1T-HfSe₂ (space group P3̄m1) / optB88-vdW / lowest optical phonon at the zone centre (negative if imaginary): 95.36 cm⁻¹